According to PBE, LuGdO3 [Pnma] (remark: doubtful) has a formation energy of -3.43 eV/atom.
At the MACE-MPA-0 (machine-learned potential) level, TaK3O8 [I-42m] shows a formation energy of -1.62 eV/atom.